With mBJ, we obtain for LaAlOSe2 (P4/nmm) an electron band mass of 1.69 m₀.
With N12-SX, we obtain for trigonal In3Al3As2Sb4 (P3m1, no. 156) an electron band mass of 0.07 m₀.
With HSE06, we obtain for tetragonal BeCdSiO4 (I-4, no. 82) (keeping the BeCdGeO4 lattice) an electron band mass of 0.43 m₀.
With r2SCAN+rVV10, we obtain for monoclinic C2H6Hg (P21/c, no. 14) an electron band mass of 0.94 m₀.
With HSE06, we obtain for hexagonal CsMnBr3 (P63/mmc, no. 194) (+2% isotropic strain within the (0001) plane) (remark: not the ground state) an electron band mass of 1.11 m₀.
Calculations on trigonal ZrSn2PtS8 (P3m1, no. 156) with rev-vdW-DF2 yield an electron band mass of 0.60 m₀.
With HLE17, we obtain for SiO2 (Cc) (+1.5% shear strain between [010] and [001]) an electron band mass of 0.60 m₀. In the lab, SiO2 (amorphous) shows an electron mass of 0.5 m_e (film, tunnelling effective mass, thermally grown thin oxide, Fowler-Nordheim tunnelling).
With GLLB-SC, we obtain for rhombohedral As2O3 (R3m, no. 160) an electron band mass of 0.45 m₀.
Calculations on BaSr2CaS4 (Cmmm) (-3% biaxial strain in the (001) plane, other dimensions held) with PBEsol (remark: doubtful) yield an electron band mass of 0.39 m₀.
With HSE06+D3, we obtain for AgInP2SeS5 (P1) an electron band mass of 0.33 m₀.
With PBEsol, we obtain for Hf2GeSiO8 (I-4) an electron band mass of 1.21 m₀.
With AM05, we obtain for tetragonal Ba4SbAsBr2 (I-4m2, no. 119) an electron band mass of 0.35 m₀.